Computed values

At the r2SCAN-D4/SMD//B3LYP-D4 level, the aqueous oxidation of the Ge-Ge bond of Ge(GeH3)2(OH)-GeH3 (a cluster model of germanium) by ClO⁻ (3 further explicit waters, etchant at 1 mol/L, one-step oxidation) (remark: this method missed its lab check) shows a Gibbs energy of the reactant complex relative to the separated reactants (25 °C) of 17.4 kJ/mol, a Gibbs energy of the transition state relative to the separated reactants (2 Ge-O bonds form, Ge-Ge breaks and O-Cl breaks, 25 °C) of 60.6 kJ/mol and a Gibbs energy of the product complex relative to the separated reactants (25 °C) of -322.2 kJ/mol.
According to hybrid DFT (HSE06), a boron–gallium defect pair (B_Si–Ga_Si) in alpha-quartz silica (most stable geometry for each charge state) (remark: the pair may not be bound; the supercell may bias an open shell's anisotropy; not checked against measurements) has a transition level above the valence band top at a hydrostatic volume change of -1.5% (-1/-2) of 3.632 eV, a transition level above the valence band top at a hydrostatic volume change of +1.5% (-1/-2) of 3.643 eV, a transition level above the valence band top at -2% biaxial strain in the (001) plane (-1/-2) of 3.653 eV, a transition level above the valence band top at +2% biaxial strain in the (001) plane (-1/-2) of 3.619 eV, a transition level above the valence band top at -1% strain under uniaxial stress along [100] in the most favourable orientation (-1/-2) of 3.646 eV and a transition level above the valence band top at +1% strain under uniaxial stress along [100] in the most favourable orientation (-1/-2) of 3.629 eV.
At the r2SCAN molecular dynamics level, one impact of a neutral 50 eV Ar atom on Si(100)-(2×1), with one Br on each dimer atom (incident along the normal, on a line that passes 0.93 Å from Br 2.1 Å above the top and 0.70 Å from Si at the top, slab at 0 K, depths below the host's highest atom, negative above it) (remark: one trajectory, not a mean) shows a depth of the projectile (at 24.2 fs) of -2.70 Å, a depth of the projectile (at 30.1 fs) of -2.35 Å, a depth of the projectile (at 47.4 fs) of -1.43 Å, a depth of the projectile (at 105.5 fs) of -0.59 Å, a depth of the projectile (at 183.4 fs) of -2.04 Å and a depth of the projectile (at 255.1 fs) of -3.85 Å.
At the PBEsol on HSE06 geometries level, a fluorine–fluorine defect pair (F_O–F_O) in Si2N2O (disilicon dinitride oxide) in Cmc21 (charge -1, spin 1/2, about Cs symmetry, nucleus: Si with 1 O at 1.64 Å and 3 N at 1.72 to 1.73 Å, 3.03 Å from the atom with the most spin, mean of 2 alike) (remark: this charge is never the stable one; the isotropic part lacks core polarization) shows an isotropic ²⁹Si hyperfine coupling a of -33.7 MHz and an axial ²⁹Si hyperfine coupling b (A∥ = a + 2b) of -1.74 MHz.
According to harmonic transition-state theory on RPBE//rev-vdW-DF2, NH2* + O* → NH* + OH* on Al-terminated NiAl(100) has a log10 of the forward rate constant in s⁻¹ (200 °C, per site at unit coverages) of -0.5, a log10 of the forward rate constant in s⁻¹ (300 °C, per site at unit coverages) of 1.9, a log10 of the forward rate constant in s⁻¹ (400 °C, per site at unit coverages) of 3.5 and a log10 of the backward rate constant in s⁻¹ (300 °C, per site at unit coverages) of 8.5.
According to DFT (r2SCAN), an In atom (bonded to 5 O; 3.96 Å from the defect) at interstitial H (charge +1; as a hydroxyl; nearest metals Zn at 2.5 Å, Zn at 2.5 Å, Zn at 2.5 Å, Zn at 2.6 Å and Zn at 2.8 Å) in amorphous In-Ga-Zn-O (In:Ga:Zn = 5:1:6) (remark: not checked against measurements; a learned potential made the glass; includes a lasting rearrangement of the glass; without the cell's charged background, about 0.2 eV higher per unit of positive charge; with the core hole its sign may differ) has an initial-state In 1s binding-energy shift (relative to its element's mean in the defect-free film) of 0.20 eV and an initial-state In 1s binding-energy shift (relative to the same atom without the defect) of -0.02 eV.
According to DFT (r2SCAN), a chromium atom occupying an indium lattice site in zinc-blende indium phosphide (net spin moment: 3 μB for charge 0, 4 μB for charge -1) (remark: this method missed its lab check) has a transition level above valence band (0/-1) of 0.85 eV and a transition level below conduction band (0/-1) of 0.18 eV. Experimentally, InP (F-43m) has a defect level above the valence band of 0.96 eV (for Cr, acceptor) and a defect level below the conduction band of 400 meV (for Cr, acceptor).
According to DFT (r2SCAN), a near-interface Si dangling bond with three O back-bonds at SiO2/Si(001) (3.1 Å into the amorphous SiO2 from interface 1, total charge 0, reaction: Si-F + H2O → Si-OH + HF) (remark: one path at one site in one model; not checked against measurements) has a forward barrier of 1.46 eV, a reverse barrier of 1.04 eV and a reaction energy (final less initial state) of 0.42 eV.
At the ωB97M-V//r2SCAN+rVV10 level, the reaction O-H* + AlMe3 → O-AlMe2* + CH4 (first ligand exchange) on hydroxylated HfO2(-111) (monoclinic) with 2.3 terminal OH, 2.3 bridging OH and 2.3 H2O per square nanometre (surface supercell of 1.31 nm²) (remark: r2SCAN+rVV10 missed its lab check on barriers) shows a transition-state energy (relative to the separated reactants) of -0.98 eV and a reverse barrier (from the adsorbed products) of 2.38 eV.
According to rev-vdW-DF2, the band of the O-H stretch of weakly hydrogen-bonded OH bonded to Ga (one mode per cell) at the reacting site after the step O-H* + SiMe3(NMe2) → O-SiMe3* + HNMe2 on GaAs(110), with one OH on each top Ga and one H on each top As (1.4 nm² cell) (remark: not checked against measurements; the product may have lower forms) has an infrared intensity (per cell, field normal to the surface) of 35 km/mol.
According to rev-vdW-DF2, the band of the Si-O stretch of OH bonded to Si (mixed with the bend of OH bonded to Si; motion of the slab's own bonds; 9 modes per cell) at the reacting site after the step O-H* + HfCl4 → O-HfCl3* + HCl on OH-terminated 4H-SiC(0001) (one OH per surface Si atom) (simulation cell of 1.0 nm²) (remark: not checked against measurements; an idealized termination; the product may have lower forms) has an infrared intensity (per cell, field normal to the surface) of 81 km/mol.
According to hybrid DFT (HSE06), an O vacancy with added H near the interface of Al2O3 on As-terminated In0.5Ga0.5As(001) (1.0 Å into the amorphous Al2O3 from interface 1, the upper As-terminated (001) face of In0.5Ga0.5As against Al2O3) (remark: one site in one model) has a net spin moment (charge state 0) of 1 μB, a length of the H atom's shortest bond, to Al (charge state 0) of 1.604 Å, an intrinsic atomic orbital (IAO) charge of the H atom (charge state 0) of -0.23 e and a largest Hirshfeld spin of one atom, on Al (charge state 0) of 0.33 μB.
At the PBEsol on r2SCAN geometries level, Os on Co's site in CoSi2 in Fm-3m (remark: not checked against measurements) shows a solution energy (against bulk Os and bulk Co) of 1.57 eV.
At the HISS level, O_i near the a-SiO2/a-InGaZnO4 interface (on the a-SiO2 side, 1.8 Å from interface 1, bonds to Si: 2 at charge +2, 2 at charge -2) (remark: one site in one model; shallow levels aren't counted; includes a wider rearrangement of the stack; the defect moves or rebonds away from this site; its depth differs with its charge) shows a stable charge with the Fermi level at the VBM of amorphous InGaZnO4 of 2 e and a stable charge with the Fermi level at the CBM of amorphous InGaZnO4 of -2 e.
At the DFT (PBEsol) level, Zn_6 on Mo(110)-(2×1)-O (0.5 ML, threefold hollow sites) (lowest-energy structure found, unreacted with the surface) (remark: the same calculation in r2SCAN+rVV10 missed its lab check; a larger cell may hold a lower, longer shape; rests on an intact structure that is metastable against reacting with the surface; the flat form isn't level) shows an energy to split into adsorbed clusters of 4 and 2 atoms of 0.39 eV.
According to transition-state theory on r2SCAN+rVV10, Pt/Al(100), single adatom at a close-packed step (remark: this method missed its lab check on barriers) has a rate per path of descending the step by a hop (25 °C) of 1.8e-21 s⁻¹, a rate per path of descending the step by a hop (100 °C) of 8.6e-15 s⁻¹, a rate per path of descending the step by a hop (250 °C) of 3.6e-07 s⁻¹ and a rate per path of descending the step by a hop (400 °C) of 0.0060 s⁻¹.
According to HSE06 ΔSCF on r2SCAN+rVV10 geometries, an F atom (bonded to 3 La of the surface) of reacted ClF3 (split into ClF2 (on La) and F (on La)) on (0001) face of hexagonal-phase La2O3 after hydroxylation, with OH at an areal density of 10.0 nm⁻² (adsorbed at a surface density of 0.83 × 10¹⁴ per cm²) (remark: not checked against measurements; one of several forms of this termination; the surface is metastable, as it has a lower form; other products may be lower; a little less sure, as it converged slowly) has a core-level F 1s binding-energy shift (relative to F bonded to Cl in gaseous ClF3, a mean over 3 such atoms) of -5.71 eV.
According to PBEsol on HSE06 geometries, an O vacancy (charge 0; 1.9 Å into the amorphous Al2O3 from the interface; nearest its centre are Al at 1.5 Å, Al at 1.8 Å and O at 2.2 Å) in a stack of amorphous Al2O3 on bixbyite In2O3(001) (remark: atoms' shifts narrowly missed their lab check; one small model of the interface) has an initial-state Al 2p binding-energy shift caused by the defect (one atom 3.4 Å from the defect's centre) of 0.17 eV, an initial-state O 1s binding-energy shift caused by the defect (one atom 3.5 Å from the defect's centre) of 0.08 eV and an initial-state O 1s binding-energy shift caused by the defect (one atom 3.6 Å from the defect's centre) of 0.10 eV.
According to harmonic transition-state theory on optB88-vdW//rev-vdW-DF2, SiH2I2* dissociation to SiHI2* + H* over Cl-precovered (10.3 nm⁻²), Si-terminated C54-TiSi2(111) (A = 1.36 nm²) (remark: the same calculation in rev-vdW-DF2 missed its lab check on clean surfaces' barriers; the surface itself rearranges; the layer rearranges into a lower form than its reference; the layer has a lower arrangement that the search missed; counts from the reactant's rearranged layer; may include a further rebuilding of the surface; the barrier may be too low, as DFT didn't follow the whole path) has a log10 of the forward rate constant in s⁻¹ (200 °C) of -4.3, a log10 of the forward rate constant in s⁻¹ (300 °C) of -1.2 and a log10 of the forward rate constant in s⁻¹ (400 °C) of 0.9.
At the RPBE//r2SCAN+rVV10 level, the reaction CH3* + H* → CH4(g) (recombinative desorption) at two bonded surface atoms (In-CH3 and N-H) on otherwise bare GaN(10-10) (surface supercell of 1.32 nm²) (remark: not checked against measurements) shows a reaction energy (to the separated products) of 1.41 eV, a reaction energy (to the adsorbed products, before desorption) of 1.49 eV and a desorption energy of the gaseous product of -0.08 eV.
At the HSE06 on r2SCAN+rVV10 geometries level, (Mg, Si)-codoped w-AlN with Mg on 8.33% and Si on 8.33% of cation sites (film orientation (0001), -2% biaxial strain, single quasi-random Al40Mg4Si4N48 supercell, lowest unconstrained path located for switching 48 formula units) (remark: not checked against measurements) shows a switching barrier of 86.5 meV per formula unit.
At the rev-vdW-DF2 level, Sn_2 cluster on monolayer MoSe2 (lowest-energy structure found, unreacted with the surface) (remark: the same calculation in r2SCAN+rVV10 missed its lab check) shows a binding energy per atom against isolated adatoms (positive if bound) of 0.86 eV and an energy to detach one atom as an isolated adatom of 1.73 eV.
At the RPBE level, an ordered alloy with Mg on 1 of 16 W sites in W (tungsten) in Im-3m (uncharged W15Mg ordered cell, symmetry Pm-3m, pulled along [100] under uniaxial stress) (remark: not checked against measurements; earlier instabilities weren't tested) shows an ideal tensile strength (first peak of the true stress) of 23.7 GPa, an engineering tensile strain at the peak stress of 15 % and a change in the ideal tensile strength from the pure host's of -13.6 %.
At the HSE06 on r2SCAN+rVV10 geometries level, layered hexagonal (held flat) GaN with Ca on 8.33% of the cation sites and Si on 8.33% of the cation sites (clamped to the wurtzite phase's (0001) plane at +2% biaxial strain, one quasi-random Ga40Ca4Si4N48 cell) (remark: not checked against measurements) shows an energy relative to the wurtzite film of 458.8 meV per formula unit.